Simulation summary

Task: estimate the r2SCAN result for an In atom (with a share of the trapped electrons; neighbours O at 2.09, 2.18, 2.23 and 2.28 Å; nearest metal Zn at 2.81 Å; 1.86 Å from the defect) at an O vacancy (charge 0; the missing O was bonded to 2 In and 1 Zn; nearest metals Zn at 1.6 Å, In at 1.9 Å, In at 1.9 Å, Ga at 3.3 Å and Zn at 3.6 Å) in a-InGaZnO4 obtained at a quenching rate of 3 K ps⁻¹ (remark: a learned potential made the glass).
Answer: change in s-orbital occupation in the atomic sphere relative to the same atom in the defect-free structure 0.07